Calculated properties

formula & space group & system & functional & result \\
\hline
Sr$_{2}$Mn$_{2}$SnO$_{8}$ (110) surface & C2/m & 15.5 Å thick layer & HSE & mean distance to the closest neighbouring atom 1.960 Å; separation of the film's two opposite outermost atomic planes 13.94 Å; shortest nearest-neighbor distance 1.686 Å \\
TaMo (110) surface & Pmmm & 11.7 Å thick layer & EAM (force field) & γ$_{surf}$ 2.52 J/m² \\